Compound, Symmetry, Case, Functional, Result
Heusler Ni2TiGa, Fm-3m, -, DFT (r2SCAN), slope of ω(P) for the highest-energy phonon 2.7 cm-1/GPa; mode Grüneisen parameter of the highest-frequency phonon 1.90; minimum Grüneisen coefficient of vibrational modes with wavenumbers of at least 50 cm-1 1.9; B0 185 GPa
Ga2BiOF7, Imm2, free holes, r²SCAN with spin–orbit coupling, Seebeck coefficient S at T = 300 K and doping concentration 1e+18 cm⁻³ 753 μV K⁻¹; Seebeck coefficient S at T = 300 K and doping concentration 1e+19 cm⁻³ 555 μV K⁻¹; Seebeck coefficient S at T = 300 K and doping concentration 1e+20 cm⁻³ 357 μV K⁻¹; Seebeck coefficient S at T = 300 K and doping concentration 1e+21 cm⁻³ 158 μV K⁻¹
Bi2Se3O9, P2_1/c, free carriers (electrons), r²SCAN with spin–orbit coupling, Seebeck coefficient S at T = 300 K and doping concentration 1e+18 cm⁻³ -626 μV K⁻¹; Seebeck coefficient S at T = 300 K and doping concentration 1e+19 cm⁻³ -427 μV K⁻¹; Seebeck coefficient S at T = 300 K and doping concentration 1e+20 cm⁻³ -228 μV K⁻¹; Seebeck coefficient S at T = 300 K and doping concentration 1e+21 cm⁻³ -25 μV K⁻¹
AlFeGd3S7, P6_3, -, r²SCAN and HSE06, frequency of the highest polar LO mode 497 1/cm
Ta2CoMg2O8, C2/c, temperature: 600 K, r²SCAN+U, "κL,a 2.5 W m⁻¹ K⁻¹; b-axis lattice thermal conductivity 2.6 W m⁻¹ K⁻¹; lattice thermal conductivity along [001] 3.3 W m⁻¹ K⁻¹"
P-MoCu2S4, -, free carriers (electrons), HSE06 with spin–orbit coupling, Seebeck coefficient S at T = 900 K and doping concentration 1e+18 cm⁻³ -754 μV K⁻¹; Seebeck coefficient S at T = 900 K and doping concentration 1e+19 cm⁻³ -556 μV K⁻¹; Seebeck coefficient S at T = 900 K and doping concentration 1e+20 cm⁻³ -359 μV K⁻¹; Seebeck coefficient S at T = 900 K and doping concentration 1e+21 cm⁻³ -174 μV K⁻¹
Ga2Sr3P4, C2/c, -, DFT (r2SCAN), constant-volume specific heat capacity at 298 K 0.395 J/g·K
NaGe2N3, Cmc2_1, free carriers (electrons), HSE06 with spin–orbit coupling, Seebeck coefficient S at T = 300 K and doping concentration 1e+18 cm⁻³ -333 μV K⁻¹; Seebeck coefficient S at T = 300 K and doping concentration 1e+19 cm⁻³ -151 μV K⁻¹; Seebeck coefficient S at T = 300 K and doping concentration 1e+20 cm⁻³ -41 μV K⁻¹